Simulation summary

When a hole in corundum-structured Al₂O₃ under strains of +1% and −2% is calculated with HSE with exact exchange tuned to Koopmans' condition for each design, the self-trapping energy is 0.645 eV, the optical trap depth E_opt is 2.48 eV and the energy remaining after the hole is removed is 0.000 eV.

We ran our DFT code (PBEsol with a tuned U) on a single hole in the rutile polymorph of SnO₂ subjected to +1.3% and +1.3% strains and found that its self-trapping energy is 0.177 eV, its activation energy for hopping is 0.398 eV and its optical trap depth E_opt is 1.53 eV.

When a hole in corundum-structured In₂O₃ under strains of +1.3% and +1.3% is calculated with VASP (tuned hybrid, single points), the self-trapping energy is 0.465 eV, the activation energy for hopping is 0.264 eV and the optical trap depth E_opt is 1.76 eV.

When a hole in MgO at strains of +0.5% and +0.5% is calculated with HSE with exact exchange tuned to Koopmans' condition for each design, the self-trapping energy is 0.356 eV, the activation energy for hopping is 0.0907 eV, the optical trap depth E_opt is 1.75 eV and the energy remaining after the hole is removed is 0.000 eV.

We ran our DFT code (PBEsol+U) on a hole in corundum-structured Ga₂O₃ under strains of +3% and −3% and found that its self-trapping energy is 1.03 eV, its activation energy for hopping is 0.505 eV and its optical trap depth E_opt is 2.80 eV.